Task: estimate the hybrid DFT (HSE06) result for the (010) face of triclinic CuZrF$_6$ [P$\bar{1}$, triclinic] (F termination above 2 F, from the bulk band edges).
Answer: CBM depth below vacuum 5.31 eV

Task: estimate the hybrid DFT (HSE06) result for the (10$\bar{1}$) face of monoclinic Ga$_2$V$_2$O$_7$ [C2/c, monoclinic] (2 O termination above V (out of GaV), Ga (out of GaV) and O, from the bulk band edges).
Answer: CBM depth below vacuum 4.88 eV

Task: estimate the hybrid DFT (HSE06) result for the (110) face of chalcopyrite MgSiAs$_2$ [I$\bar{4}$2d, tetragonal] (As termination above MgSi, from the bulk band edges).
Answer: CBM depth below vacuum 3.70 eV

Q: What does hybrid DFT (HSE06) give for the (011) surface of ZnScRhO4 [Imma] (ending in half a plane of Sc over Zn, from the bulk band edges)?
A: The CBM depth below vacuum is 1.44 eV.

Q: What does r2SCAN+rVV10 give for the (100) face of monoclinic KOH·4H$_2$O [P2$_1$/c, monoclinic] (H termination above OH$_2$, from the bulk band edges)?
A: The CBM depth below vacuum is 0.37 eV.

Q: What does r2SCAN+rVV10 give for the (210) face of cubic Ba$_4$TiAs$_4$ [P$\bar{4}$3n, cubic] (BaAs (out of Ba$_5$As) termination above Ba$_4$As (out of Ba$_5$As), BaAs, BaAs$_5$, Ti, Ba$_5$As (out of Ba$_5$As$_2$) and Ba$_2$As$_5$, from the bulk band edges)?
A: The CBM depth below vacuum is 2.09 eV.

Task: estimate the r2SCAN+rVV10 result for the (101) face of tetragonal Al$_2$SnTe [I$\bar{4}$2d, tetragonal] (half a plane of Al termination above Te, from the bulk band edges).
Answer: CBM depth below vacuum 3.45 eV

Task: estimate the DFT (r2SCAN) result for the (101) face of tetragonal Zr$_2$Pt$_2$GaBi [I$\bar{4}$2d, tetragonal] (ZrBi termination above Pt, from the bulk band edges).
Answer: CBM depth below vacuum 3.17 eV

Q: What does hybrid DFT (HSE06) give for the Pt<sub>3</sub>Rb<sub>2</sub>S<sub>6</sub>U (010) surface [Fmmm, no. 69] (top layer a half-occupied layer of Rb, then Rb, from the bulk band edges)?
A: The CBM depth below vacuum is 1.78 eV.

Task: estimate the r2SCAN+rVV10 result for the (10-11) surface of BaCa2Te3 [P-3m1] (ending in half a plane of Te over Ca, Te and Ba, from the bulk band edges).
Answer: CBM depth below vacuum 3.19 eV

Q: What does DFT (r2SCAN) give for the (100) face of c-Na$_3$PSe$_4$ (2 Se termination above Na$_3$P, from the bulk band edges)?
A: The CBM depth below vacuum is 4.08 eV.

Task: estimate the hybrid DFT (HSE06) result for the (01$\bar{1}$2) face of rhombohedral CoSnF$_6$ [R$\bar{3}$, rhombohedral] (half a plane of F termination above 2 F and CoSn, from the bulk band edges).
Answer: CBM depth below vacuum 5.00 eV

Q: What does DFT (r2SCAN) give for the (110) surface of MgCrO4 [C2/m] (ending in half a plane of O over half a plane of O and Cr, from the bulk band edges)?
A: The CBM depth below vacuum is 6.01 eV.

Q: What does r2SCAN+rVV10 give for the (001) face of monoclinic RbIn$_3$S$_5$ [P2/m, monoclinic] (half a plane of Rb termination above S, from the bulk band edges)?
A: The CBM depth below vacuum is 3.76 eV.

Q: What does hybrid DFT (HSE06) give for the (010) face of monoclinic CuInSeS [Cc, monoclinic] (CuS termination above In, from the bulk band edges)?
A: The CBM depth below vacuum is 4.73 eV.

Q: What does DFT (r2SCAN) give for the (110) face of beta-Li$_3$TaO$_4$ [C2/c, monoclinic] (Li$_2$O$_2$ termination above Li, from the bulk band edges)?
A: The CBM depth below vacuum is 1.05 eV.